Computed values

## NbAg (Cmmm), at the lattice parameters of MoAg
DFT-PBE results
remark: doubtful
avg. Fermi velocity vF: 5.831 10⁵ m/s

## AuCuSnBi (P3m1)
DFT-PBE results
remark: doubtful
avg. Fermi velocity vF: 7.782 10⁵ m/s

## ZrMoN2 (P-6m2), -2% isotropic strain within the (10-10) plane
DFT-r2SCAN results
remark: doubtful
avg. Fermi velocity vF: 2.660 10⁵ m/s

## ordered MnS0.5Se0.5 (P-6m2), P = 15 GPa
DFT-PBE results
avg. Fermi velocity vF: 2.588 10⁵ m/s
largest local spin magnetic moment μ_spin: 2.241 Bohr magnetons

## PdAu2Cu (P3m1), P = 8 GPa
DFT-PBE results
remark: doubtful
avg. Fermi velocity vF: 7.710 10⁵ m/s

## In2NAs (R3m), +3% isotropic strain within the (11-20) plane
optB88-vdW results
remark: doubtful
avg. Fermi velocity vF: 3.627 10⁵ m/s

## TaNbAsP (Imm2), +1.5% biaxial strain in (001), no Poisson relaxation
vdW-DF results
avg. Fermi velocity vF: 3.345 10⁵ m/s

## CuInSi (I4mm)
rev-vdW-DF2 results
remark: doubtful
avg. Fermi velocity vF: 10.21 10⁵ m/s

## WC-type VN (P-6m2)
DFT-PBE results
avg. Fermi velocity vF: 2.503 10⁵ m/s
Hill shear modulus: 260.0 GPa
isotropic Young's modulus in the Voigt–Reuss–Hill (VRH) scheme: 618.7 GPa
elastic stiffness constant C11: 623.2 GPa
elastic stiffness constant C12: 187.5 GPa
elastic stiffness constant C13: 124.7 GPa
measured: VN (NaCl type, Fm-3m): shear modulus = 142 GPa; VN (cubic, Fm-3m): Young's modulus = 380 GPa (298 K)

## YNb (Pm-3m)
DFT-r2SCAN results
avg. Fermi velocity vF: 3.672 10⁵ m/s
relative energy vs. the P-6m2 polymorph: 151.7 meV/atom

## Ti2Ag (I4/mmm)
DFT-PBEsol results
avg. Fermi velocity vF: 3.148 10⁵ m/s

## NbTa2 (P-3m1), at the lattice parameters of NbW2
DFT-PBEsol results
remark: doubtful
avg. Fermi velocity vF: 4.239 10⁵ m/s

## omega-Nb (P6/mmm)
DFT-PBE results
avg. Fermi velocity vF: 4.497 10⁵ m/s

## BaGe (Cmcm)
DFT (LDA) results
remark: doubtful
avg. Fermi velocity vF: 3.094 10⁵ m/s

## Ti3Sn (Pm-3m)
WC results
remark: doubtful
avg. Fermi velocity vF: 1.933 10⁵ m/s

## NiCu2 (I4/mmm), -0.8% isotropic strain within the (001) plane
DFT-PBE results
avg. Fermi velocity vF: 4.491 10⁵ m/s
strain energy Es: 0.630 meV/atom
average in-plane stress (tensile positive): -1.144 GPa

## CuAsTe2 (R-3m)
MS2 results
remark: doubtful
avg. Fermi velocity vF: 8.113 10⁵ m/s

## ordered Nb0.5Ta0.5P (P-6m2)
optB88-vdW results
avg. Fermi velocity vF: 3.634 10⁵ m/s

## FeCoPdNi (P4mm)
DFT-r2SCAN results
remark: doubtful
avg. Fermi velocity vF: 3.080 10⁵ m/s

## rock salt EuS (Fm-3m), uniaxial [111] strain of -1.6%
DFT-PBEsol results
avg. Fermi velocity vF: 1.500 10⁵ m/s
largest local spin magnetic moment μ_spin: 6.744 Bohr magnetons

## MnTe (P6_3/mmc)
WC results
avg. Fermi velocity vF: 3.433 10⁵ m/s
largest local spin magnetic moment μ_spin: 4.222 Bohr magnetons
measured: ordered moment = 5 μB (NiAs type, for Mn)

## B2 CdAg, at the lattice parameters of MgAg
optB88-vdW results
remark: doubtful
avg. Fermi velocity vF: 14.78 10⁵ m/s

## HfRuN2 (P3m1)
DFT (LDA) results
avg. Fermi velocity vF: 2.685 10⁵ m/s

## L12 LuAl3 (Pm-3m), +2% biaxial strain in (001), no Poisson relaxation
DFT-r2SCAN results
remark: doubtful
avg. Fermi velocity vF: 7.371 10⁵ m/s